Y2HfH7 in #164 / derived from the RPA on formation and cohesion (on r2SCAN's orbitals) / RPA formation energy per H atom: -0.84 eV
LaY2H6 in #123 / derived from the RPA on formation and cohesion (on r2SCAN's orbitals) / RPA formation energy per H atom: -1.08 eV